When TaF5(ads) on Al3Ta(110) (Al-term., 2.9 C2H5/nm² preadsorbed) (in-plane cell area 1.4 nm²) is calculated with r²SCAN+rVV10//rev-vdW-DF2 (remark: the same calculation in rev-vdW-DF2 missed its lab check on clean surfaces), the Ead (negative = bound) is -2.48 eV and the shift in adsorption energy vs. the clean surface (positive if weaker) is 0.09 eV.